Computed values

Task: estimate the PBE+U result for PbCr2O4 (Ama2, orthorhombic).
Answer: net spin moment 0.86 μB per atom